We ran r2SCAN with HSE06 band edges on F on Se's site in ullmannite-type IrSbSe (P213) (in the growth that favours it most) (remark: further charges may be stable) and found that its formation energy with the Fermi level at midgap is 1.90 eV.
We ran HSE06 on Zr on Y's site in YOF (P21/c) and found that its (+/0) donor level above the valence band is 5.42 eV, its donor ionization energy (+/0) is 1.24 eV, its acceptor ionization energy (0/-) is 6.09 eV, its (0/-) acceptor level below the conduction band is 0.57 eV, its (-/2-) double acceptor level above the valence band is 6.50 eV and its (-/2-) double acceptor level below the conduction band is 0.16 eV.
Experiment gives La2O3 (P-3m1) an electron affinity of 1.9 eV. We ran HSE06 on the (111) surface of cubic La2O3 (Ia-3) (ending in 3 O over 3 O and 3 O, from the bulk band edges) and found that its conduction band minimum below the vacuum level is 1.00 eV.
When Al on Zr's site in ZrP2O7 (Pnnm) (in the growth that favours it most) is calculated with r2SCAN with HSE06 band edges (remark: further charges may be stable; The perfect crystal gains by a distortion that a defect or a carrier set off in another calculation, so it is probably unstable at 0 K, and these numbers are for the undistorted form), the formation energy with the Fermi level at midgap is 0.81 eV.
We ran r2SCAN on a neutral molybdenum vacancy (V_Mo) in barium molybdenum oxide Ba2MoO5 (Pna2_1, no. 33) (Mo-rich regime) and found that its defect formation energy is 12.54 eV.
We ran r2SCAN+rVV10 with HSE06 band edges on Mo on V's site in V2O5 (C2/m) (remark: further charges may be stable) and found that its unpaired electron number in the q = +1 state is 0.00 and its unpaired electron number in the q = 0 state is 1.
When the (101) surface of Hg2GeSiAs4 (I-4) (ending in Hg over As) is calculated with r2SCAN+rVV10, the WF is 3.52 eV.
When the (010) surface of Y-Co-Ga compound Y4Co4Ga (C2/m, no. 12) (terminated by Y4Co4Ga over Y4Co4Ga) is calculated with r2SCAN, the magnetic moment within the atomic spheres of the uppermost Co atoms is 1.50 Bohr magnetons.
When a gold vacancy (V_Au) in Au2O7Se2 (Pba2, no. 32) is calculated with HSE06 (remark: further charges may be stable), the (+/-) transition level above the valence band is 1.46 eV, the (+/-) transition level below the conduction band is 1.53 eV, the (-/2-) double acceptor level above the valence band is 2.55 eV and the (-/2-) double acceptor level below the conduction band is 0.45 eV.
We ran r2SCAN with HSE06 band edges on terbium substituting for mercury (Tb_Hg) in mercury rhodium selenide HgRh2Se4 (Fd-3m, no. 227) (optimal growth conditions for forming the defect) (remark: further charges may be stable) and found that its formation energy with the Fermi level at midgap is 1.38 eV.
We ran r2SCAN+rVV10 on the zirconium gallium telluride Zr2GaTe (Cmcm, no. 63) and found that its formation enthalpy is -0.93 eV atom⁻¹.
When a neutral oxygen vacancy (V_O) in CdO7P2Rb2 (P2_1/c, no. 14) (Wyckoff position 4e at (0.24, 0.66, 0.18), O-rich limit) is calculated with r2SCAN, the formation energy of the unrelaxed defect is 5.55 eV and the total moment difference (final − initial) is 0.0 Bohr magnetons.